First-principles data

monoclinic MoSbAs in C2/m / PBEsol (remark: without LO-TO splitting) / top zone-centre optical mode: 268 1/cm